First-principles data

formula  space group  method  result
ZrCuGe  Pnma  r²SCAN  plasma energy (a) 3.8 eV; plasma energy (b) 2.7 eV; plasma energy (c) 2.9 eV
Cu$_{2}$CdGeSe$_{3}$S  Cm  r²SCAN  band edge's slope at 300 K (conduction edge at a fixed lattice) -0.06 meV/K; band edge's zero point shift (conduction edge at a fixed lattice) -15 meV; band edge's shift at 300 K (conduction edge at a fixed lattice) -27 meV